ZrTi2N3 (#71) was studied in PET-OMAD-S (machine-learned potential), where its K0 equals 258 GPa. Within DFT (LDA), BiSbSeTe2 (#160) (remark: doubtful: it includes the strain energy of another functional's geometry) is found to have a formation energy from the elements of -0.2 eV per atom. The neutral oxygen vacancy (next to 1 Ge, 1 Si and 1 Sn) in SnGeSi2O8 (#12) (relative to the pure elements, supercell of 36 atoms) was studied in DFT (r2SCAN) (remark: doubtful: it includes the strain energy of another functional's geometry), where its ΔEf equals 4.3 eV. Within DFT (PBE), Sb substituting for Se (site 3 of 4) in Hf2ZrS2Se4 (P3m1) (1 in 16) (remark: doubtful: it includes the strain energy of another functional's geometry) is found to have a substitutional energy of 2.5 eV. The (001) surface of rutile HfO2 (P42/mnm) (6.4 Å film) was studied in HSE06@PBE, where its E_vac − E_CBM equals 1.9 eV. Measurements on HfO2 (phase not stated) find an electron affinity of 2.7 eV. a (110)-oriented double perovskite Ba2CaMoO6 surface (film thickness 5.9 Å) was studied in DFT (r2SCAN), where its E_vac − E_CBM equals 2.0 eV. Within DFT (PBEsol), GaP (gallium phosphide) is found to have a cell parameter a of 5.440 Å, a density of 4.155 g/cm3, an average nearest-neighbor distance ⟨dNN⟩ of 2.355 Å and a mean Ga–neighbor distance (4 nearest neighbors) of 2.355 Å. Measurements on GaP (F-43m) find a = 5.447 Å (cubic, 77 K) and a density of 4.13 g/cm³ (theoretical density). a (11-20)-oriented ordered CdSe0.5Te0.5 surface (#156) (film thickness 4.5 Å) was studied in DFT (PBE), where its average nearest-neighbor distance ⟨dNN⟩ equals 2.645 Å, its z_max − z_min of the slab's atomic positions equals 2.986 Å and its minimum nearest-neighbour distance equals 2.597 Å.